DFT (PBEsol) gives the band of the Hf-O stretch of OH bonded to Hf (mixed with the bend of OH bonded to Hf; the 3rd highest in wavenumber of 3 such; 2 modes per cell) at the reacting site before the step Hf-O-H* + AlMe3 → Hf-O-AlMe2* + CH4 (earlier: HfCl4 binds at O-H and loses Cl as HCl, then H2O replaces the grafted group's Cl with OH, releasing HCl (three times)) on α-cristobalite SiO2(101) surface with 4.9 single silanol groups per nm² (supercell cross-section 1.6 nm²) (remark: not checked against measurements) an infrared intensity per cell for polarization perpendicular to the surface of 2.2 km/mol.